Calculated properties

- Pd8Bi3P (Cm): DFT (PBEsol) (remark: doubtful: the cell and its end members may not have kept one structure) energy of mixing from Pd2P and Pd2Bi in the Cmc21 structure -13.80 meV/atom